Simulation summary

* Au₃Ag₇In₂ [No. 156], neutral vacancy on the Ag sublattice (V_Ag) (site 5 of 7), 48-atom cell: r2SCAN density of states within about 0.4 eV of the Fermi energy 0.310 states/eV per atom
* Pd₃Ni(100) surface [No. 139], 3.8 Å film: PBEsol+SOC specific surface energy 1.94 J/m2
* Pb₃CdSSe₃, neutral Se antisite on the S site (Se_S) in a sheet, 32-atom cell: HSE06 (remark: doubtful) electron affinity χ 3.19 eV
* RhCu₂Al₄ [No. 65], Mn incorporated on the Cu sublattice (Mn_Cu), 1 in 8: PBEsol density of states within about 0.4 eV of the Fermi energy 0.316 states/eV per atom
* NbWS₄ [No. 160]: optB88-vdW density of states within about 0.4 eV of the Fermi energy 0.367 states/eV per atom
* Sr₃Pt [No. 182]: HSE06 E_form -0.56 eV per atom
* TlSe-type KInS₂ [No. 140]: r2SCAN+SOC average electron effective mass 0.31 m_e
* In₄NAs₃ [No. 38], Ge incorporated on the As sublattice (Ge_As) (site 1 of 2), 1 in 12: SOGGA density of states within about 0.4 eV of the Fermi energy 0.230 states/eV per atom
* GdPtSi, (110)-oriented slab, about 7 Å thick, with Au for the outermost Pt: PBEsol density of states within about 0.2 eV of the Fermi energy 0.766 states/eV per atom, spin polarization near the Fermi level -6.15 %, highest spin magnetic moment among all atomic sites 7.013 μ_B
* alpha-copper gallium oxide(101̄0) surface, 5.1 Å film: LDA (remark: doubtful: it includes the strain energy of another functional's geometry) specific surface energy 1.54 J/m2
* Y₈SiTe₃Se₃ [No. 166], neutral Si self-interstitial (Siᵢ), 30-atom cell: r2SCAN+SOC density of states within about 0.4 eV of the Fermi energy 0.404 states/eV per atom
* Y₂ScAlO₆(010) surface [No. 14], 8.3 Å film: HSE12 theoretical min. direct gap 5.299 eV
* LaCrAs₂ [No. 166]: r2SCAN+rVV10 total magnetic moment per atom 0.73 Bohr magnetons per atom
* ScHf₂Zr₃N₆(010) surface [No. 12], 9.6 Å film: HISS density of states within about 0.2 eV of the Fermi energy 0.345 states/eV per atom
* Cu₆NbO₈ [No. 225], neutral vacancy on the O sublattice (V_O), 30-atom cell, from the pure elements: r2SCAN formation energy 1.32 eV
* Y2GaTe [R-3m], (11-20) surface, 10.1 Å film: rev-vdW-DF2 density of states within about 0.2 eV of the Fermi energy 0.630 states/eV per atom